First-principles data

According to r2SCAN, La3Cu2Ga4 [Cm] has a C46 of -5.8 GPa.
At the r2SCAN level, Hf6Rh7Al16 [Fm-3m, No. 225] shows a C11 of 224 GPa, a C12 of 125 GPa and a C44 of 102 GPa.